Ti₃ZnB₄ (titanium zinc boride) [Pmmm, No. 47] by DFT (r2SCAN) → ΔEf -0.9 eV atom⁻¹
AgZn₂GaSe₄ (silver zinc gallium selenide) [I4̄2m, No. 121] by r2SCAN+rVV10 → ΔEf -0.7 eV atom⁻¹
SrMo2O4(AsO4)2 [P21/c] by DFT (r2SCAN) → ΔEf -2.0 eV atom⁻¹
Ti2NbZn [I4/mmm] by r2SCAN+rVV10 → ΔEf -0.1 eV atom⁻¹
intermetallic RhPb₂ [I4/mcm, No. 140] by DFT (r2SCAN) → ΔEf -0.1 eV atom⁻¹
Ga₃Se₄ (gallium selenide) [P4̄3m, No. 215] by r2SCAN+rVV10 → ΔEf -0.5 eV atom⁻¹
CaBi2O4 [C2/m] by HSE06+D3 → ΔEf -1.7 eV atom⁻¹
CuCo₄GaSe₈ (copper cobalt gallium selenide) [F4̄3m, No. 216] by DFT (r2SCAN) → ΔEf -0.4 eV atom⁻¹
La3RuAg [Pnma] by r2SCAN+rVV10 → ΔEf -0.3 eV atom⁻¹
Pr₃CdN (praseodymium cadmium nitride) [Pm3̄m, No. 221] by DFT (r2SCAN) → ΔEf -0.8 eV atom⁻¹
TiP₂ (titanium phosphide) [Pnma, No. 62] by DFT (r2SCAN) → ΔEf -0.9 eV atom⁻¹
ZnBe₂Te₃ (zinc beryllium telluride) [Imm2, No. 44] by DFT (r2SCAN) → ΔEf -0.5 eV atom⁻¹
Mg₃WO₆ (magnesium tungsten oxide) [R3̄, No. 148] by r2SCAN+rVV10 → ΔEf -2.8 eV atom⁻¹
ZnSiAsP [I212121] by DFT (r2SCAN) → ΔEf -0.3 eV atom⁻¹
Li₂SrHfF₈ (lithium strontium hafnium fluoride) [I4̄, No. 82], no spin by r2SCAN+U → ΔEf -3.9 eV atom⁻¹
BaMg₅P₄ (barium magnesium phosphide) [P3̄m1, No. 164] by DFT (r2SCAN) → ΔEf -0.9 eV atom⁻¹